tetragonal MnCu4Se4(111) surface (space group I-42m) by DFT (r2SCAN) → surface energy γ 0.45 J/m2
D0a Cu3Ti(010) surface by DFT (r2SCAN) → surface energy γ 2.08 J/m2
tetragonal BeCu3(101) surface (space group P4/mmm) by DFT (r2SCAN) → surface energy γ 1.91 J/m2
orthorhombic Ga4PdRu3(010) surface (space group Pmmm) by DFT (r2SCAN) → surface energy γ 1.79 J/m2